Simulation summary

MgSnSb2 (space group No. 122), temperature: 600, bands: hse06, carriers: holes, doping: 19 by r2SCAN's bands fitted to HSE06's (with spin-orbit coupling) -> HSE06+SOC band gap of the bands used 0.85 eV
FePd4 (space group No. 87) by r2SCAN+DMFT at 600 K with a fixed double counting (remark: sensitive to the assumed scattering) -> S²σ (paramagnetic, DMFT, T = 600 K) 3.2 μW/(cm K²)
BaFe2OS2 (space group No. 59) by DFT (r2SCAN) -> density 4.48 g/cm³, energy relative to the most stable decomposition products 16 meV/atom, E_coh per atom 4.85 eV atom⁻¹
Sc5N4 (space group No. 166) by DFT (r2SCAN) -> E_form -1.9 eV atom⁻¹